First-principles data

Formula	System	Functional	Remark	Result
bond scission in adsorbed NHNH to give 2 NH* on Mo(110)	-	r²SCAN+rVV10//rev-vdW-DF2	the same calculation in rev-vdW-DF2 missed its lab check	activation barrier from the adsorbed reactant 0.25 eV; energy of the transition state relative to the gas-phase reactant -3.75 eV
gas-phase reaction BH2(NMe2) → BH + HNMe2	-	PBE0-D3(BJ)	not checked against measurements	reaction enthalpy at 298 K 531.4 kJ/mol; reaction entropy at 298 K and 1 bar 154 J/(mol K)
t-phase Hf0.5Zr0.5O2 (P42/nmc) with 3.12% Sr (cation-site basis) and 1.56% compensating O vacancies (O-site basis)	in-plane lattice fixed to the polar phase's (001) plane at -1% biaxial strain, most stable orientation of this phase, one Zr16Hf15SrO63 special quasirandom structure	r²SCAN+rVV10	not checked against measurements	mean optical permittivity 4.88
S-doped Σ11 (113)[1-10] symmetric tilt grain boundary in fcc Ir	one segregated atom for every 0.86 nm² of boundary	PBEsol	only its sign in r2SCAN was checked against measurements	Rice-Wang change in the work of separation per solute atom (negative if embrittling) (solute left where the cleavage finds it) -3.89 eV
Ge dangling-bond center with three Ge-O back bonds near the interface of nitrided GeO2 on (001)-oriented Ge	5.1 Å into the amorphous GeO2 from interface 1, total charge 0, reaction: Ge• + H2 → Ge-H + H	RPBE	one path at one site in one model; a doubtful saddle; no saddle lies above both ends; not checked against measurements	forward barrier 1.21 eV
amorphous form of InGaZnO4	O atom (bonded to 1 In, 1 Ga and 2 Zn; 3.62 Å from the defect) at interstitial H (charge -1; as H on metal; nearest metals In at 1.9 Å, In at 1.9 Å, Ga at 2.8 Å, Ga at 2.8 Å and Zn at 3.2 Å)	r2SCAN	such values missed their lab check; a learned potential made the glass; usually not the lowest form at this charge; includes a lasting rearrangement of the glass; the sign means little, as η is near 1	quadrupole coupling C_Q of ¹⁷O -1.71 MHz; field-gradient asymmetry η 0.96
bixbyite In2O3	substitutional Cr impurity at the In site (Cr_{In}), In site type: 6 × O at mean 2.18 Å, spin polarization 2 μB at q = +1 and 3 μB at q = 0, metastable minimum used for q = +1	HSE06	such barriers missed their lab check, and real ones can be far lower	classical capture barrier from the configuration-coordinate curves (electron capture at charge +1) 0.12 eV; Marcus capture barrier (electron capture at charge +1) 0.14 eV
gas-phase oxidative addition Ir(MeCp) + CH3OH → IrH(CH3O)(MeCp)	-	ωB97X-D3(BJ)	-	Hirshfeld charge on the Ir in the first reactant 0.03 e; O-H distance (reacting bond in the second reactant) 0.96 Å; O-H Mayer bond order (reacting bond in the second reactant) 0.98; Hirshfeld charge on the O in the second reactant -0.26 e
O vacancy holding one H in amorphous In-Ga oxide (In:Ga = 3:1)	H bound to a pair of In atoms at distances of 1.86 and 2.36 Å, q = +1, no O closer to H than the one at 2.73 Å	r2SCAN	a learned potential made the glass; this method's wavenumbers just missed their lab check	highest harmonic wavenumber of H 1347 cm-1; Bader charge of H -0.49 e
gaseous TiI	name: titanium monoiodide	ωB97M-V//ωB97X-D3(BJ)	-	Ti 4s share of the extra electron's orbital in the relaxed anion 79 %; I 5p share of the extra electron's orbital in the relaxed anion 4 %; Ti 3d share of the extra electron's orbital in the relaxed anion 4 %; share of the extra electron's orbital in the relaxed anion that lies outside the free atoms' occupied shells 12 %; root-mean-square radius of the extra electron's orbital in the relaxed anion 2.5 Å
c-BP	substitutional Sb impurity at the B site (Sb_{B}), q = +2, defect density 1×10²⁰ cm⁻³, without phonon-carrier scattering	PBEsol (partly with r²SCAN force constants) + T-matrix and Boltzmann transport	the same calculation in r2SCAN missed its lab check on dopants that give free carriers; from a small supercell, whose images affect the defect strongly	lattice thermal conductivity at 300 K (free paths limited by boundaries to 20 nm) 26.0 W/(m K); lattice thermal conductivity at 300 K (free paths limited by boundaries to 100 nm) 56.3 W/(m K); lattice thermal conductivity at 300 K (free paths limited by boundaries to 1000 nm) 88.8 W/(m K)
the gas-phase reaction CoCp(CO)(CNMe) → CoCp(CNMe) + CO	CNMe: methyl isocyanide	a collision-limit estimate on ωB97M-V//PBE0-D3(BJ)	not checked against measurements; unsure, as CCSD(T) disagrees	log10 of an upper bound on the high-pressure rate constant in s⁻¹ (200 °C) 6.6; log10 of an upper bound on the high-pressure rate constant in s⁻¹ (300 °C) 8.7; log10 of an upper bound on the high-pressure rate constant in s⁻¹ (400 °C) 10.1
wurtzite AlN with Zn on 12.5% of the cation sites and Ti on 12.5% of the cation sites	stress-free, one quasi-random Al36Zn6Ti6N48 cell, uniform polarization reversal through the layered hexagonal structure	r²SCAN+rVV10	not checked against measurements	switching barrier 158.1 meV per formula unit; energy of the reversed state relative to the start, with the dopants left in place -4.3 meV per formula unit; spontaneous polarization (half the charge switched along c) 129.3 μC/cm²
bare Rh(111)	surface Rh atom (bonded to H and 9 Rh; level with the adsorbate-free surface's top heavy atom; one of 4 alike) beside reacted H2 (split into 2 × H (on Rh)), coverage 1.01 per nm²	RPBE ΔSCF on r²SCAN+rVV10 geometries	other products may be lower	core-level Rh 3d5/2 binding energy (from the Fermi level, calibrated to one measured line) 306.77 eV; core-level Rh 3d5/2 binding-energy shift (relative to the substrate's own line) -0.45 eV
the aqueous cleavage of the Si-Si bond of Si(OSiH3)(SiH3)2-SiH3 (a cluster model of silicon under its native oxide) by water	3 further explicit waters, in pure water, an alternative to the lowest path found, associative path	ωB97M-V/C-PCM//B3LYP-D4	this method missed its lab check	Gibbs energy barrier at 25 °C (largest rise from the reactants or any minimum reached first) 131.2 kJ/mol
amorphous InGaZnO_x (In/Ga/Zn molar ratio 1/3/2)	O atom (bonded to 1 In and 2 Ga; 3.49 Å from the defect) at an O vacancy holding two H (charge +2; as one H on metal and a hydroxyl; the missing O was bonded to 1 Ga and 3 Zn; nearest metals Ga at 1.7 Å, Zn at 2.1 Å, Zn at 2.2 Å, Zn at 2.7 Å and Ga at 3.0 Å)	r2SCAN	such values missed their lab check; a learned potential made the glass; includes a lasting rearrangement of the glass	quadrupole coupling C_Q of ¹⁷O 4.05 MHz; field-gradient asymmetry η 0.59